Simulation summary

Sn2MoO7 in P1
functional: r²SCAN+rVV10
average volume per atom: 12.0 Å3/atom

BaHf5Sn3 in I4/mmm, no. 139
functional: r2SCAN
remark: the magnetic order is undecided
maximum atomic magnetic moment μ_max: 0.33 μ_B
saturation magnetization: 0.09 T
magnitude of the spin polarisation of the Fermi-level density of states: 4 %
min(E_non-FM) − EFM: 0.0 meV per magnetic atom

CaHg3As6O18Br2 in P1
functional: r2SCAN
density: 5.72 g/cm³
energy above the lowest-energy combination of other phases: 11 meV per atom
cohesive energy per atom: 3.79 eV atom⁻¹

Mg3B6C8 in P2_1, no. 4
functional: r2SCAN
total magnetic moment per atom: 0.00 μB per atom

Mo2O3 in R-3c, double counting: following, bands: r2scan, kelvin: 600
functional: r²SCAN+DMFT at 600 K
relative contribution of one type of magnetic ion to the states at the poorer band edge (DMFT): 0.00 %

ordered Ga1.5Al0.5O3 in P2_1/m, no. 11
functional: r2SCAN
formation energy per atom: -2.39 eV atom⁻¹

NdTiTe3 in Pnma, no. 62
functional: r²SCAN+rVV10
remark: 4f moments left out; the magnetic order is undecided
maximum atomic magnetic moment μ_max: 0.91 μ_B
saturation magnetization: 0.08 T
magnitude of the spin polarisation of the Fermi-level density of states: 90 %
min(E_non-FM) − EFM: 1 meV per magnetic atom

TeSeO6 in R-3, no. 148
functional: HSE06
calculated Eg^dir: 2.73 eV